Computed values

Compound & Space group & Functional & Remark & Result \\
\hline
monoclinic TeSe$_2$ & C2 & optB88-vdW & doubtful: it relaxed to a cell whose proportions differ from the given one's by over 8% & frequency of the lowest Γ-point optical mode (negative values denote imaginary frequencies) 99.03 cm⁻¹ \\
cubic VTl$_3$Se$_4$ & I$\bar{4}$3m & DFT-PBEsol & - & V/N 28.1 A^3/atom \\